When a neutral Ag-site vacancy in AgZn4 (C2/m) (calculated in a cell of 30 atoms) is calculated with DFT-r2SCAN, the avg. 1NN radial relaxation around the defect (+ outward, − inward) is -0.077 Å and the largest displacement of a host atom is 0.109 Å.
When a neutral Se-site vacancy in Cs5AuO2Se (P4/mmm) (calculated in a cell of 36 atoms) is calculated with DFT-r2SCAN, the avg. 1NN radial relaxation around the defect (+ outward, − inward) is 0.175 Å and the largest displacement of a host atom is 0.300 Å.
We ran DFT-PBEsol on a neutral Ni-site vacancy (next to 4 Mn and 8 Ni) in MnFeNi6 (P4/mmm) (calculated in a cell of 32 atoms) and found that its avg. 1NN radial relaxation around the defect (+ outward, − inward) is -0.022 Å and its largest displacement of a host atom is 0.082 Å.
We ran DFT-PBEsol on a neutral Ga-site vacancy (site 3 of 3) in YFe6Ga6 (Immm) (calculated in a cell of 26 atoms) and found that its avg. 1NN radial relaxation around the defect (+ outward, − inward) is -0.039 Å and its largest displacement of a host atom is 0.154 Å.